H interstitial defect in the vicinity of the orthorhombic HfO₂(100)/a-SiO₂ interface, 6.1 Å inside o-HfO₂ from interface #2, 1 O neighbours at charge +1, 2 Hf neighbours at charge -1 by HSE06 hybrid DFT (remark: one site in one model; shallow levels aren't counted; its depth differs with its charge) → equilibrium defect charge state for EF at the orthorhombic HfO₂ VBM 1 e, preferred charge state with EF at the bottom of the conduction band of orthorhombic HfO₂ -1 e